Computed values

| Formula | Case | Theory | Remark | Result |
|---|---|---|---|---|
| 2H-WSe2 (P63/mmc) doped on the Se site to Cl/(Cl + Se) = 6.25% (2.0×10²¹ cm⁻³) | periodically doped bulk layered solid, neutral dopants, cell held at the pristine r2SCAN+rVV10 size and shape, no spin-orbit interaction | r2SCAN on r2SCAN+rVV10 geometries | not checked against measurements | ΔE_VBM (doped minus undoped, host cores aligned) -0.073 eV; valence-band-edge spectral weight after doping 97 %; Cl character of the VBM 0.5 %; conduction-band shift ΔEc relative to the undoped crystal, aligned at the host cores -0.174 eV; spectral weight PKm(k) of the conduction band edge state 84 %; Cl-projected weight of the conduction-band edge 3.1 % |
| heavily thallium-doped Si3Ge (P-4m2) with 12.5% germanium-site substitution (1.5×10²¹ cm⁻³) | non-SOC calculation, ordered alloy host at its undoped r2SCAN lattice constants, periodic neutral impurity array | LAK on r2SCAN geometries | not checked against measurements | ΔE_VBM (doped minus undoped, host cores aligned) 0.381 eV; valence-band-edge spectral weight after doping 79 %; Tl character of the VBM 12 %; conduction-band shift ΔEc relative to the undoped crystal, aligned at the host cores 0.058 eV; spectral weight PKm(k) of the conduction band edge state 95 %; Tl-projected weight of the conduction-band edge 6.8 % |